YAgSnTe3 in P2_1/m
functional: HSE06
E_f: -0.80 eV/atom

Ti6Co7Al16 in Fm-3m
functional: r²SCAN
E_f: -0.50 eV/atom